Relaxed structures from a DFT study of interstitial F at the In core of the 90° Shockley partial in InP (F-43m)

They can include metastable forms and reference structures, such as a clean host or a free molecule. Learned potentials proposed many of the starting structures, and made any amorphous part.

The defect in the dipole's cell (FIn288P288, charge -1), relaxed in r2SCAN:
577
Lattice="20.4103 -20.5032 0.021 22.9027 20.5032 -0.0398 0 0 16.707" pbc="T T T"
P 11.418 -10.666 0.022
P 21.136 -7.262 0.002
P 28.301 -7.264 0
In 8.952 -6.363 0.016
In 23.546 -6.398 0
In 30.703 -6.438 0.022
P 30.78 -3.867 0.009
P 37.691 -3.934 0
P 8.852 -3.813 0.014
P 23.694 -3.836 -0.004
In 3.967 -2.973 0.006
In 18.927 -2.981 -0.003
In 1.109 0.429 0.003
In 8.195 0.443 0.029
P 36.876 2.935 -0.007
P 15.081 3.04 -0.009
P 22.076 2.994 -0.011
In 17.415 3.889 -0.001
In 24.489 3.868 -0.013
P 17.438 6.44 0.001
P 24.603 6.423 -0.006
P 31.885 6.362 0.04
In 19.823 7.277 -0.005
In 27.021 7.269 0
In 34.308 7.255 -0.006
P 12.644 9.724 -0.017
P 19.844 9.832 0.003
P 27.055 9.83 -0.006
In 15.012 10.604 0.03
In 22.236 10.693 -0.009
In 29.473 10.689 0.008
P 29.441 13.249 -0.015
P 22.185 13.252 -0.015
In 17.385 14.018 -0.004
In 24.589 14.107 -0.021
In 19.636 17.491 -0.031
P 3.531 -0.438 0.066
In 31.867 3.783 0.114
P 15.003 13.162 0.087
In 14.561 0.565 0.207
In 33.183 -3.092 0.288
P 33.931 -0.619 0.902
In 12.056 0.576 1.464
P 36.004 -0.631 1.743
P 12.755 -3.722 1.928
In 13.717 3.963 1.937
In 12.675 -6.295 2.029
P 30.052 -0.497 2.006
In 25.387 0.449 1.991
In 40.846 0.447 2.04
In 6.767 3.891 2.015
In 9.033 7.3 2.037
In 23.225 17.512 2.049
P 22.839 20.058 2.046
P 17.621 -17.508 2.089
In 20.034 -16.649 2.094
P 19.909 -14.095 2.093
P 27.058 -14.062 2.076
In 15.03 -13.265 2.098
In 22.317 -13.242 2.09
P 15.037 -10.687 2.093
P 22.284 -10.684 2.088
P 29.441 -10.661 2.086
In 31.868 -9.919 2.063
In 10.217 -9.759 2.116
In 17.465 -9.823 2.095
In 24.686 -9.823 2.087
P 31.842 -7.371 2.09
P 17.518 -7.258 2.1
P 24.719 -7.265 2.086
P 10.233 -7.175 2.103
In 19.943 -6.402 2.092
In 27.119 -6.421 2.083
P 27.225 -3.86 2.076
P 5.226 -3.81 2.106
P 20.098 -3.842 2.096
In 36.512 -3.147 2.102
In 22.521 -2.964 2.079
In 29.622 -3.04 2.093
In 7.652 -2.902 2.138
In 15.283 -2.934 2.065
P 15.915 -0.458 2.138
P 22.949 -0.424 2.057
In 4.79 0.436 2.127
In 18.279 0.43 2.108
P 4.392 2.98 2.07
P 11.377 2.971 2.073
P 18.528 2.983 2.099
P 25.713 2.996 2.063
In 35.544 3.722 2.08
In 28.164 3.828 2.073
In 20.911 3.855 2.092
P 35.507 6.318 2.069
P 21.01 6.413 2.085
P 28.246 6.395 2.082
P 13.86 6.501 2.117
In 30.678 7.244 2.132
In 16.251 7.262 2.103
In 23.405 7.283 2.084
P 16.248 9.812 2.11
P 23.44 9.842 2.083
P 30.708 9.824 2.096
In 18.633 10.662 2.091
In 25.848 10.702 2.082
P 18.586 13.216 2.094
P 25.815 13.263 2.072
In 20.971 14.086 2.076
In 28.231 14.134 2.077
P 20.838 16.642 2.058
In 34.221 -6.55 2.218
P 7.243 -0.367 2.243
P 33.034 2.884 2.251
P 34.164 -4.007 2.409
In 32.353 0.415 2.652
P 12.334 -0.435 3.861
In 28.831 0.43 4.038
In 37.083 0.425 3.992
In 11.655 -2.888 4.094
P 26.447 -0.436 4.13
P 39.561 -0.44 4.056
In 1.136 0.434 4.15
P 14.893 2.991 4.078
P 36.847 2.969 4.149
In 39.287 3.838 4.13
In 10.252 3.929 4.135
P 10.252 6.479 4.111
P 24.438 16.65 4.142
In 19.636 17.523 4.133
P 21.225 -17.519 4.181
In 23.629 -16.661 4.181
P 16.274 -14.106 4.18
P 23.493 -14.106 4.182
In 25.888 -13.252 4.177
In 18.696 -13.247 4.179
P 11.422 -10.679 4.195
P 18.676 -10.688 4.178
P 25.849 -10.697 4.176
In 28.246 -9.863 4.173
In 13.836 -9.766 4.172
In 21.09 -9.831 4.175
P 21.139 -7.271 4.174
P 28.243 -7.321 4.177
P 13.862 -7.185 4.152
In 30.66 -6.598 4.182
In 16.314 -6.368 4.186
In 23.544 -6.401 4.171
In 9.033 -6.229 4.194
P 30.64 -4.071 4.166
P 37.701 -3.907 4.204
P 16.435 -3.809 4.195
P 23.685 -3.844 4.166
P 9.069 -3.627 4.198
In 3.94 -2.985 4.183
In 18.899 -2.961 4.179
In 26.089 -2.983 4.161
P 3.539 -0.444 4.171
P 19.367 -0.433 4.236
In 14.72 0.429 4.197
In 21.794 0.438 4.178
P 29.359 2.95 4.183
P 22.1 2.989 4.172
P 7.853 3.111 4.15
In 17.282 3.82 4.16
In 24.511 3.86 4.158
P 17.419 6.382 4.183
P 24.621 6.423 4.164
P 31.881 6.353 4.244
In 19.805 7.244 4.175
In 34.311 7.239 4.164
In 12.654 7.291 4.176
In 27.037 7.285 4.166
P 12.63 9.834 4.174
P 19.828 9.803 4.175
P 27.083 9.854 4.165
In 15.043 10.603 4.205
In 22.22 10.676 4.171
In 29.504 10.738 4.175
P 22.175 13.235 4.163
P 29.512 13.318 4.159
In 17.389 14.037 4.188
In 24.576 14.095 4.157
In 31.851 3.774 4.333
P 15.023 13.148 4.263
In 8.363 0.599 4.374
In 32.927 -3.129 4.487
P 32.254 -0.636 5.128
In 10.851 0.59 5.64
P 30.176 -0.629 5.949
P 36.121 -0.504 6.138
In 40.817 0.431 6.146
In 29.582 -3.124 6.237
In 25.361 0.464 6.247
P 11.431 3.035 6.189
In 13.829 3.845 6.205
In 20.884 3.839 6.249
In 28.133 3.858 6.246
P 13.831 6.407 6.24
In 9.067 7.271 6.212
P 25.804 13.244 6.244
In 20.968 14.09 6.248
In 28.219 14.11 6.24
P 20.832 16.651 6.225
In 23.221 17.522 6.226
P 22.846 20.072 6.191
P 17.596 -17.52 6.262
In 20.016 -16.662 6.266
P 19.895 -14.105 6.271
P 27.075 -14.062 6.276
In 22.304 -13.251 6.271
In 15.071 -13.223 6.268
P 15.053 -10.658 6.256
P 22.273 -10.691 6.268
P 29.444 -10.681 6.26
In 31.848 -9.877 6.286
In 10.22 -9.762 6.282
In 17.48 -9.815 6.265
In 24.673 -9.828 6.259
P 17.532 -7.257 6.26
P 24.703 -7.273 6.263
P 31.838 -7.334 6.3
P 10.233 -7.178 6.278
In 19.954 -6.402 6.262
In 27.105 -6.445 6.267
In 12.676 -6.3 6.267
P 27.188 -3.89 6.262
P 5.203 -3.842 6.262
P 20.106 -3.847 6.256
P 12.747 -3.722 6.276
In 36.504 -3.054 6.276
In 22.528 -2.974 6.258
In 7.616 -2.915 6.262
In 15.251 -2.906 6.301
P 6.993 -0.429 6.308
P 22.958 -0.436 6.264
In 4.625 0.426 6.295
In 18.121 0.435 6.309
P 4.369 2.982 6.261
P 18.481 2.979 6.252
P 25.696 3.007 6.257
In 35.637 3.844 6.279
In 6.744 3.89 6.264
P 21.007 6.4 6.26
P 28.238 6.418 6.262
P 35.556 6.404 6.255
In 16.225 7.235 6.265
In 23.406 7.267 6.252
In 30.667 7.27 6.307
P 16.237 9.789 6.294
P 23.435 9.828 6.256
P 30.704 9.843 6.271
In 18.628 10.64 6.263
In 25.845 10.685 6.253
P 18.59 13.195 6.266
In 34.233 -6.537 6.365
P 15.663 -0.373 6.417
P 33.219 2.94 6.432
P 34.188 -3.989 6.486
In 33.843 0.463 6.824
P 10.573 -0.436 8.021
In 29.131 0.437 8.193
In 37.359 0.402 8.17
In 25.893 -13.201 8.348
P 25.866 -10.65 8.35
In 28.274 -9.824 8.345
P 13.899 -7.234 8.329
P 16.486 -3.839 8.347
P 23.695 -3.835 8.349
In 26.1 -2.955 8.343
In 11.272 -2.899 8.261
P 19.366 -0.45 8.346
P 39.744 -0.456 8.28
P 26.646 -0.427 8.261
In 21.767 0.443 8.33
P 36.875 2.934 8.347
P 7.928 2.986 8.325
P 22.073 2.991 8.343
P 29.396 2.978 8.312
P 14.996 3.11 8.336
In 10.295 3.894 8.28
In 17.372 3.894 8.349
In 24.487 3.867 8.341
In 39.29 3.851 8.325
P 10.247 6.443 8.3
P 24.607 6.422 8.346
In 12.652 7.24 8.318
In 19.829 7.278 8.347
In 34.308 7.255 8.347
P 12.64 9.788 8.336
P 27.056 9.829 8.348
In 22.234 10.691 8.344
P 22.182 13.25 8.338
P 29.442 13.25 8.339
In 17.387 14.018 8.35
In 24.586 14.105 8.332
P 24.453 16.661 8.315
In 19.636 17.49 8.322
P 21.208 -17.523 8.358
In 23.606 -16.657 8.363
P 16.275 -14.093 8.362
P 23.505 -14.097 8.357
In 18.696 -13.239 8.361
P 11.418 -10.666 8.376
P 18.673 -10.679 8.358
In 13.846 -9.801 8.353
In 21.088 -9.822 8.356
P 21.136 -7.262 8.356
P 28.298 -7.264 8.354
In 8.954 -6.362 8.369
In 16.337 -6.391 8.351
In 23.544 -6.397 8.353
In 30.696 -6.428 8.374
P 30.778 -3.86 8.362
P 37.691 -3.934 8.353
P 8.852 -3.81 8.367
In 3.964 -2.977 8.359
In 18.93 -2.982 8.351
P 3.526 -0.441 8.415
In 1.104 0.426 8.354
In 8.185 0.411 8.382
P 17.442 6.441 8.354
P 31.885 6.362 8.393
In 27.024 7.269 8.353
P 19.84 9.831 8.356
In 15.035 10.616 8.383
In 29.474 10.689 8.361
P 15.002 13.169 8.44
In 14.55 0.598 8.548
In 31.869 3.783 8.467
In 33.182 -3.09 8.641
P 33.931 -0.618 9.256
In 12.055 0.598 9.807
P 36.004 -0.63 10.097
P 12.758 -3.723 10.278
In 25.389 0.449 10.345
P 17.619 -17.509 10.443
In 20.031 -16.649 10.45
P 19.905 -14.095 10.445
P 27.077 -14.06 10.419
In 22.312 -13.24 10.442
P 15.037 -10.689 10.448
P 22.281 -10.683 10.441
P 29.442 -10.681 10.428
In 31.852 -9.896 10.436
In 17.464 -9.825 10.448
In 24.682 -9.82 10.442
P 31.838 -7.355 10.442
P 24.717 -7.263 10.439
In 19.944 -6.402 10.446
In 27.117 -6.417 10.436
In 12.677 -6.296 10.381
P 27.225 -3.858 10.429
In 22.523 -2.965 10.433
In 29.622 -3.039 10.45
In 15.282 -2.917 10.413
P 30.052 -0.496 10.361
P 22.951 -0.425 10.412
In 40.846 0.446 10.393
P 4.383 2.978 10.422
P 11.425 3.038 10.363
P 18.503 2.985 10.441
P 25.715 2.996 10.414
In 35.544 3.721 10.434
In 28.166 3.828 10.425
In 6.751 3.894 10.389
In 13.793 3.931 10.42
In 20.894 3.853 10.437
P 35.507 6.318 10.423
P 21.015 6.41 10.433
P 28.247 6.395 10.436
P 13.839 6.47 10.416
In 9.066 7.274 10.39
In 16.243 7.254 10.445
In 23.41 7.281 10.435
P 23.439 9.841 10.435
P 30.708 9.824 10.45
In 18.63 10.655 10.447
In 25.847 10.7 10.435
P 18.583 13.211 10.448
P 25.812 13.261 10.425
In 20.968 14.083 10.43
In 28.229 14.13 10.43
P 20.836 16.64 10.411
In 23.224 17.511 10.403
P 22.838 20.057 10.4
In 15.03 -13.266 10.453
In 10.217 -9.758 10.47
P 17.519 -7.26 10.452
P 10.233 -7.174 10.456
P 5.221 -3.815 10.459
P 20.101 -3.843 10.45
In 36.512 -3.145 10.456
In 7.646 -2.912 10.492
P 15.903 -0.433 10.479
In 4.776 0.432 10.479
In 18.275 0.429 10.46
In 30.679 7.244 10.486
P 16.241 9.804 10.468
In 34.222 -6.546 10.575
P 7.225 -0.378 10.593
P 33.034 2.885 10.605
P 34.164 -4.004 10.762
In 32.354 0.416 11.006
P 12.329 -0.429 12.191
In 37.084 0.425 12.346
In 11.652 -2.884 12.438
P 39.562 -0.439 12.41
In 28.831 0.43 12.393
P 21.225 -17.519 12.535
In 23.629 -16.661 12.539
P 16.274 -14.106 12.534
P 23.493 -14.106 12.528
In 25.889 -13.253 12.519
In 18.696 -13.247 12.533
P 11.422 -10.678 12.549
P 18.676 -10.688 12.531
P 25.85 -10.697 12.525
In 28.247 -9.864 12.517
In 13.836 -9.766 12.526
In 21.09 -9.83 12.531
P 21.139 -7.271 12.529
P 28.244 -7.321 12.524
P 13.863 -7.184 12.504
In 30.66 -6.598 12.544
In 16.314 -6.366 12.534
In 23.544 -6.401 12.526
In 9.033 -6.228 12.547
P 30.64 -4.071 12.521
P 16.436 -3.806 12.538
P 23.686 -3.844 12.521
In 3.94 -2.986 12.539
In 18.9 -2.961 12.531
In 26.09 -2.983 12.516
P 3.537 -0.445 12.528
P 26.447 -0.436 12.484
In 1.134 0.434 12.504
In 21.791 0.439 12.53
P 14.892 2.999 12.522
P 22.097 2.989 12.513
P 29.359 2.95 12.538
P 36.847 2.969 12.504
P 7.865 3.097 12.493
In 17.285 3.823 12.52
In 39.287 3.837 12.485
In 10.262 3.927 12.464
In 24.509 3.86 12.506
P 17.428 6.385 12.521
P 24.62 6.423 12.518
P 10.255 6.477 12.478
In 19.812 7.246 12.519
In 34.311 7.239 12.518
In 12.655 7.301 12.492
In 27.037 7.285 12.52
P 12.63 9.842 12.521
P 19.83 9.805 12.53
P 27.083 9.853 12.518
In 22.222 10.677 12.523
In 29.504 10.738 12.529
P 22.176 13.236 12.517
P 29.511 13.318 12.512
In 17.39 14.039 12.542
In 24.577 14.095 12.511
P 24.438 16.65 12.496
In 19.636 17.524 12.487
P 37.702 -3.906 12.558
P 9.067 -3.625 12.552
P 19.364 -0.432 12.587
In 14.712 0.435 12.553
P 31.881 6.353 12.598
In 15.044 10.606 12.566
P 15.023 13.15 12.617
In 8.355 0.575 12.72
In 31.851 3.774 12.687
In 32.927 -3.129 12.843
P 32.254 -0.637 13.482
In 10.839 0.565 13.978
P 30.176 -0.63 14.304
P 36.121 -0.505 14.491
In 40.818 0.431 14.501
P 11.409 2.988 14.496
P 13.877 6.465 14.523
P 22.848 20.074 14.547
P 17.598 -17.519 14.616
In 20.018 -16.662 14.621
P 19.898 -14.105 14.624
P 27.058 -14.071 14.615
In 22.309 -13.252 14.622
In 15.072 -13.222 14.622
P 15.053 -10.657 14.61
P 22.275 -10.692 14.621
P 29.443 -10.664 14.604
In 10.219 -9.762 14.635
In 17.48 -9.813 14.618
In 24.677 -9.831 14.613
P 17.53 -7.255 14.61
P 24.705 -7.275 14.617
P 10.233 -7.178 14.631
In 19.953 -6.401 14.615
In 27.108 -6.449 14.619
In 12.674 -6.297 14.617
P 27.189 -3.893 14.615
P 5.205 -3.84 14.616
P 20.105 -3.846 14.609
P 12.745 -3.718 14.622
In 29.583 -3.126 14.593
In 36.504 -3.054 14.63
In 22.527 -2.973 14.612
In 7.618 -2.908 14.621
In 15.252 -2.913 14.646
P 22.955 -0.434 14.617
In 25.359 0.464 14.6
P 4.384 2.986 14.611
P 18.501 2.978 14.597
P 25.694 3.008 14.607
In 20.898 3.841 14.595
In 35.637 3.844 14.633
In 6.771 3.878 14.625
In 28.131 3.859 14.599
P 21.004 6.403 14.612
P 28.236 6.418 14.617
P 35.556 6.404 14.608
In 9.034 7.291 14.562
In 16.254 7.261 14.602
In 23.403 7.269 14.606
P 23.436 9.83 14.609
P 30.703 9.843 14.624
In 18.637 10.654 14.62
In 25.845 10.686 14.606
P 18.597 13.206 14.62
P 25.805 13.245 14.597
In 20.974 14.096 14.602
In 28.219 14.111 14.594
P 20.835 16.656 14.579
In 23.224 17.525 14.581
In 31.862 -9.897 14.662
P 31.842 -7.347 14.654
In 34.232 -6.539 14.723
P 6.993 -0.424 14.673
In 4.626 0.43 14.651
In 18.116 0.436 14.661
In 13.776 3.902 14.69
In 30.665 7.27 14.661
P 16.25 9.81 14.652
P 34.189 -3.991 14.839
P 15.661 -0.386 14.763
P 33.218 2.94 14.786
In 33.843 0.463 15.177
P 10.574 -0.443 16.368
In 29.129 0.437 16.546
In 37.359 0.402 16.524
In 11.271 -2.9 16.612
P 39.744 -0.455 16.634
P 26.644 -0.429 16.614
In 10.399 3.938 16.642
F 12.619 4.772 16.628
P 21.216 -17.521 16.711
In 23.617 -16.659 16.715
P 16.278 -14.092 16.715
P 23.505 -14.099 16.71
In 18.7 -13.238 16.714
In 25.894 -13.206 16.698
P 18.675 -10.677 16.712
P 25.871 -10.654 16.702
In 13.845 -9.798 16.706
In 21.091 -9.823 16.709
In 28.278 -9.823 16.698
P 13.896 -7.231 16.681
In 16.336 -6.393 16.704
P 16.484 -3.842 16.699
In 26.1 -2.957 16.697
P 19.364 -0.449 16.698
In 21.765 0.446 16.683
P 7.976 3.009 16.678
P 29.393 2.979 16.665
In 39.291 3.852 16.678
P 10.169 6.493 16.654
In 12.642 7.106 16.661
P 24.457 16.663 16.668
